Calculated properties

[r²SCAN] delta-tantalum mononitride: imaginary part of the dielectric constant due to interband transitions at 0.5 eV = 66, imaginary part of the dielectric constant due to interband transitions at 0.75 eV = 18, imaginary part of the dielectric constant due to interband transitions at 1 eV = 9.0, imaginary part of the dielectric constant due to interband transitions at 1.25 eV = 6.2, imaginary part of the dielectric constant due to interband transitions at 1.5 eV = 5.2, imaginary part of the dielectric constant due to interband transitions at 2 eV = 4.5
[r²SCAN] monoclinic KZrF₅·H₂O (P2₁/c): valence-band separation Ev1 − Ev2 = 0.00 eV
[r²SCAN] cubic Fe₄InSb₁₂ (Im-3): mean Fe Bader volume = 13.6 Å³, mean In Bader volume = 24.3 Å³, mean Sb Bader volume = 26.4 Å³
[r²SCAN] tetragonal Ag₉GaIn₂ (P4/mmm): reflectance at a wavelength of 450 nm = 68 %, reflectance at a wavelength of 550 nm = 87 %, reflectance at a wavelength of 633 nm = 88 %, reflectance at a wavelength of 650 nm = 88 %
[r2SCAN+rVV10] monoclinic Br₄In₂NaTl (P2/m): electron effective mass = 0.41 m_e
[HSE] Th2CCl3 (C2/m): calculated smallest valence-to-conduction band separation at the same k-point = 0.98 eV, calculated SOC-corrected band gap = 0.66 eV, calculated Eg^dir (with SOC) = 0.96 eV
[r²SCAN] monoclinic Al₂Sn₅Sr₅ (C2/m): formation energy from the elements = -0.57 eV/atom
[r²SCAN] trigonal dysprosium trihydride: shear modulus μ = 59.7 GPa, E-modulus = 145 GPa, Poisson's coefficient ν = 0.22, density = 7.26 g/cm3, bulk modulus (K) = 84.5 GPa, universal anisotropic index = 0.55 [expt.: DyH3 (hexagonal, P-3c1): density = 7.1 g/cm³ (298 K)]